Calculated properties

- gaseous HfH⁻, triplet, anion of: hafnium monohydride: ωB97X-D3(BJ) Hf–H distance 1.977 Å
- substitutional Al on the In site near the amorphous Al2O3/bixbyite In2O3(001) interface, 6.6 Å into the bixbyite In2O3 from interface 1: HISS (remark: one site in one model; a metastable level in HSE06; the same calculation in HSE06 missed its lab check) (+2/+1) charge-transition level measured from the valence-band top of bixbyite In2O3 2.02 eV, (+1/0) charge-transition level measured from the valence-band top of bixbyite In2O3 0.98 eV
- the aqueous equilibrium [Si(C3H2O4)(OH)3]⁻ + C3H4O4 ⇌ [Si(C3H2O4)2(OH)(H2O)]⁻ + H2O, ligand, in any protonation state: malonate: ωB97M-V/SMD//B3LYP-D4 with 12 explicit outer waters (remark: not checked against measurements, and ωB97M-V/SMD's mean absolute error on binding constants is 1.8 log units) decadic logarithm of Keq at 25 °C 2.9, standard free energy of reaction (ΔG°_r, 25 °C) -16.5 kJ mol⁻¹
- clean (0001) facet of Ru, reaction CH3S* → CH3* + S* at a full inhibitor layer of methanethiol (bound by MeSH → CH3S* + ½ H2; 6.3 per nm²), 1.57 nm² cell: transition-state theory on r2SCAN+rVV10 (remark: this method missed its lab check on layers' densities and losses; the product can fall back, so it assumes a further step that takes 1 s; the products may lie far above their lowest places) log10 of the site-normalized net reaction rate in s⁻¹ at 150 °C, with competing channels neglected 1.1, log10 of the site-normalized net reaction rate in s⁻¹ at 250 °C, with competing channels neglected 0.9, log10 of the site-normalized net reaction rate in s⁻¹ at 350 °C, with competing channels neglected 0.7, log10 of the site-normalized net reaction rate in s⁻¹ at 450 °C, with competing channels neglected 0.6
- WSi2 (space group I4/mmm), C11b structure, in shear on (001) along [110], other stresses relaxed: DFT (PBEsol) Cauchy shear stress at 1.4% shear strain 2.96 GPa, Cauchy shear stress at 3.5% shear strain 7.39 GPa, Cauchy shear stress at 7% shear strain 14.4 GPa, Cauchy shear stress at 10.5% shear strain 20.7 GPa, Cauchy shear stress at 14% shear strain 26.4 GPa, Cauchy shear stress at 17.5% shear strain 31.2 GPa
- the reaction CHCN* → CH* + CN* on Mo(110): rev-vdW-DF2 (remark: not checked against measurements) energy of reaction with all species adsorbed separately -0.94 eV
- amorphous SiO2 with 4.1×10¹⁴ OH/cm², bis(cyclopentadienyl)dimethylhafnium adsorbed on a full inhibitor layer of butylphosphonic acid (bound by BuPO3H2 + OH* → PC4H10O3* + H2O; 3.4 per nm²), less one molecule per cell,, 1.45 nm² cell, gas at 10 Pa: transition-state theory on rev-vdW-DF2//r2SCAN+rVV10 (remark: not checked against measurements; one patch of a glass that a learned potential made; the slab has a lower form; with estimated vibrations) log10(θ) at adsorption-desorption equilibrium for the intact molecule, 250 °C, reactions ignored -7.4
- initially bare rutile TiO2(110), after replacing 7.8 O per nm² by 2 F each, 1.15 nm² cell: RPBE//r2SCAN+rVV10 (remark: a rebuilt layer, which a real surface needn't reach; sensitive to the slab's thickness) shift of the vacuum level from the unmodified surface, relative to the potential deep in the slab 1.41 eV
- InGaZnO4 in a low-density amorphous state at 5.53 g/cm³, metal with a share of the trapped electrons at interstitial H (charge -1; with two electrons trapped on metals): HSE06 ΔSCF on r2SCAN geometries (remark: not checked against measurements; a learned potential made the glass; some sites may ionize in a larger cell; some sites aren't minima in HSE06; most sites include a lasting rearrangement of the glass; most sites are probably less stable than at charge +1) site-to-site variation (1σ) in the In 3d core-level shift across the 38 sites where the atom in question is In 0.30 eV
- Ta(NH3)Br5* isomerization to Ta(HBr)(NH2)Br4* on ε-TaN(10-11) (N termination): rev-vdW-DF2 (remark: this method missed its lab check; the path may rise further; only an estimate, as no saddle converged; the top lies below the separated reactants or products) transition-state energy relative to the adsorbed reactant 0.17 eV
- Zn replacing Mo at the (112)[1-10] STGB in C11b MoSi2, one solute atom per 0.82 nm²: DFT (PBEsol) (remark: not checked against measurements) solute segregation energy to the energetically preferred site from a substitutional site in bulk MoSi2 (negative if bound) -0.98 eV
- SiO2 on 4H-SiC(0001) and (000-1), interstitial C (charge +2; 4.2 Å into the 4H-SiC from the interface at the Si face (0001) of 4H-SiC; nearest its centre are C at 0.0 Å, C at 1.2 Å and Si at 1.9 Å) in a stack: PBEsol on HSE06 geometries (remark: atoms' shifts narrowly missed their lab check; one small model of the interface) initial-state C 1s binding energy shift due to the defect, for a single atom 1.2 Å from the defect centre 2.48 eV, initial-state Si 2p binding energy shift due to the defect, for a single atom 1.9 Å from the defect centre 0.89 eV, initial-state Si 2p binding energy shift due to the defect, for a single atom 2.0 Å from the defect centre 1.46 eV, initial-state Si 2p binding energy shift due to the defect, for a single atom 2.6 Å from the defect centre 1.33 eV, initial-state Si 2p binding energy shift due to the defect, for a single atom 2.7 Å from the defect centre 1.23 eV, initial-state C 1s binding energy shift due to the defect, for a single atom 2.7 Å from the defect centre 0.59 eV
- the reactant complex of the gas-phase addition MoO2F2 + CH3OH → Mo(OHCH2O)(OH)F2, singlet: ωB97M-V//ωB97X-D3(BJ) (remark: not checked against measurements) relative enthalpy at 298 K (vs. separated reactants) -60.5 kJ mol⁻¹
- bare Pt(111), one impact of a neutral 6.8 eV Xe atom, incident at 45° from the normal, on a line that passes 0.94 Å from Pt at the top and 1.90 Å from Pt at the top, slab at 0 K, at the moment of the greatest force on the projectile: DFT (r2SCAN) (remark: not checked against measurements; one trajectory, not a mean) potential energy U, with U = 0 for the slab at rest and the projectile infinitely far away 1.71 eV
- AlAs (space group F-43m), silicon on an aluminum site at an antiphase domain boundary lying on (110), after sliding sideways from the ideal structure, charge +1: HSE06 on r2SCAN geometries (remark: not checked against measurements; the reference site may not be converged) segregation energy at the site closest to the fault plane (negative = bound) -0.680 eV
- oxygen interstitial (O_i) in a-In-Ga-Zn-O with In:Ga:Zn = 2:1:1, at a site where it rests at charge 0 as a peroxide ion, with O bonded to In at 2.25 Å, In at 2.34 Å, and O bonded to In at 2.23 Å, In at 2.29 Å, In at 2.30 Å, Fermi level at the conduction band minimum, against ½O2: hybrid DFT (HSE06) (remark: a learned potential made the glass; not checked against measurements, and a related check on crystals missed; a single hole may be bound too weakly; one site in one model; a lower form of another sort isn't counted) E^f (q = -1) 0.51 eV
- borophosphosilicate glass with three B and two P to 14 Si (modelled as Si28B6P4O75), reaction Si-O + HF → Si-F + H-O of one molecule with one Si-O bond, lowest found in a search over such bonds: r2SCAN+rVV10 (remark: barely checked against measurements; the glass is a bond-switching model; probably about 0.2 eV too low, to judge by coupled cluster on molecules) saddle-point energy (isolated molecule + pristine glass taken as zero) 0.47 eV
- *CHCCH → *CHC + *CH on NiSi(111) (Ni/Si-terminated, Si precoverage 10.4 nm⁻²), 1.16 nm² cell: harmonic transition-state theory on RPBE//rev-vdW-DF2 (remark: the surface itself rearranges) log10(kf/s⁻¹) at 200 °C -8.2, log10(kf/s⁻¹) at 300 °C -4.3, log10(kf/s⁻¹) at 400 °C -1.6, base-10 logarithm of the per-site reverse rate constant in s⁻¹ at 300 °C and unit coverages -5.4
- substitutional H on an O site in amorphous indium gallium oxide (In/Ga = 3/1): hybrid DFT (HSE06) (remark: a learned potential made the glass; not checked against measurements; leaves out levels buried in the valence band; some of its traps are shallow in r2SCAN, and may ionise in a larger cell) site-to-site spread (SD) of the occupied defect Kohn-Sham eigenvalue, charge state -1 0.38 eV
- non-crystalline In-Zn oxide of metal composition In:Zn = 2:1, In atom (bonded to 5 O; to 6 O without the defect; 3.59 Å from the defect) at interstitial H (charge +1; as a hydroxyl; nearest metals In at 2.6 Å, In at 2.6 Å, Zn at 2.7 Å, Zn at 2.8 Å and Zn at 3.0 Å): LAK on r2SCAN geometries (remark: such values missed their lab check, which had only other elements; a learned potential made the glass; includes a lasting rearrangement of the glass) ¹¹⁵In nuclear quadrupole coupling constant (C_Q) -232 MHz
- the aqueous cleavage of the Si-O bond of Si(OSiH3)2(OH)-OH (a cluster model of SiO2) by HF, 3 further explicit waters, etchant at 1 mol/L, associative path: r2SCAN-D4/SMD//B3LYP-D4 (remark: this method missed its lab check) ΔG(separated reactants → product complex) at 25 °C 2.3 kJ mol⁻¹
- hafnon (HfSiO4), tin hopping between interstitial positions, path: the lowest for long-range travel along one line, charge +4: DFT (PBEsol) (remark: a rival form or path lies close; not checked against measurements) ΔP_min, lowest principal value of the transition-state elastic dipole tensor less the orientational average of the ground-state one (P > 0 for expansion) -11.1 eV, intermediate principal value of the saddle-point elastic dipole tensor relative to the orientation-averaged ground state (positive = expansive) -0.2 eV, largest eigenvalue of ΔPij = Pij(saddle) − ⟨Pij(ground state)⟩ averaged over orientations (positive for lattice expansion) 11.7 eV
- CH3CH2CH2C adsorbed on the Si-terminated Mo3Si(110) surface: rev-vdW-DF2 shortest interfacial C–Si bond, adsorbate C to surface Si 1.91 Å, shortest interfacial C–Mo bond, adsorbate C to surface Mo 2.11 Å, longest intra-adsorbate C-C bond length 1.54 Å
- CH4/H/Si0.5Ge0.5(100)-(2×1) with 1 ML H, i.e. one H per surface dimer atom, coverage 0.82 per nm², intact: rev-vdW-DF2//r2SCAN+rVV10 (remark: not checked against measurements; one random arrangement of the alloy) E_slab+ads − E_slab − E_ads,free -0.13 eV
- 4H-SiC(0001), with one H on each top Si atom, after adsorbing 4.1 HF per nm², 0.98 nm² cell: r2SCAN+rVV10 (remark: a rebuilt layer, which a real surface needn't reach; from a provisional projection; on the hexagonally stacked one of this polytype's two terraces) average ICOHP of the intact Si–C back bonds before surface modification (lifted surface Si bonded to 3 added F) -7.02 eV, mean ICOHP of unbroken Si–C backbonds after surface modification (lifted surface Si bound to 3 added F) -7.86 eV
- amorphous Ga2O3, Ga atom (neighbours O at 1.87, 1.88 and 1.97 Å; H at 1.57 Å; nearest metal Ga at 3.07 Å; 1.57 Å from the defect) at interstitial H (charge -1; as H on metal; nearest metals Ga at 1.6 Å, Ga at 2.2 Å, Ga at 2.5 Å, Ga at 2.6 Å and Ga at 3.2 Å): DFT (r2SCAN) (remark: such values missed their lab check; a learned potential made the glass; usually not the lowest form at this charge; includes a lasting rearrangement of the glass) C_Q(⁷¹Ga) 24.6 MHz, electric-field-gradient (EFG) asymmetry η 0.07
- polar Pca2₁ ZrO2 containing Ba on 3.12% of cation sites together with compensating O-site vacancies on 1.56% of O sites, (001) film at +1% biaxial strain, one quasi-random Zr31BaO63 cell, uniform polarization reversal with the polar and spacer layers swapping roles: DFT-LDA (remark: not checked against measurements) switching barrier Eb 41.6 meV per formula unit, total energy change on polarization reversal with the dopant configuration frozen 25.7 meV per formula unit, spontaneous polarization Ps (half the switched charge along c) 48.6 μC/cm2
- aqueous cleavage of the Si-N bond of SiCl(OH)2-NHSiH3 (a cluster model of nitride with leftover Cl) by HF with H3O⁺, 3 further explicit waters, etchant at 1 mol/L, its parts already together, associative path: B3LYP-D4/C-PCM (remark: this method missed its lab check; ωB97M-V's Si-N barriers are far below those from measured etch rates) free energy difference at 25 °C between the two points that fix the ωB97M-V barrier (upper minus lower) 48.1 kJ mol⁻¹
- non-crystalline In-Zn oxide of metal composition In:Zn = 1:5, Zn atom (with a share of the trapped electrons; neighbours O at 2.01, 2.05 and 2.21 Å; nearest metal Zn at 2.68 Å; 2.54 Å from the defect) at interstitial H (charge -1; as a hydroxyl; nearest metals In at 2.3 Å, Zn at 2.4 Å, Zn at 2.5 Å, Zn at 2.5 Å and Zn at 2.6 Å): HSE06 on r2SCAN geometries (remark: such values missed their lab check; a learned potential made the glass; metals trap two of the electrons, and in HSE06 such forms are almost never as stable as charge +1) ⁶⁷Zn quadrupole coupling constant (C_Q) 21.0 MHz, electric-field-gradient (EFG) asymmetry η 0.27
- gaseous Ir(NO), name: nitrosyliridium: ωB97X-D3(BJ) q_Hirshfeld(Ir) 0.02 e, Hirshfeld charge on the nitrosyl ligand -0.02 e
- polar orthorhombic (Pca21) ZrO2 with Y on 6.25% of the cation sites and compensating vacancies on 1.56% of the O sites, (001) film at -3% biaxial strain, one quasi-random Zr30Y2O63 cell, lowest unconstrained path found for polarization reversal in 32 formula units: DFT (r2SCAN) (remark: not checked against measurements; the path passes a structure below both polar states) switching barrier Eb 27.4 meV per formula unit
- gas-phase reaction [Sn(NEtMe)2]2 → 2 Sn(NEtMe)2: PBE0-D3(BJ) (remark: not checked against measurements) ΔH_298K of dissociation 122.0 kJ mol⁻¹, entropy change of the reaction at 298 K and 1 bar 208 J/(mol K)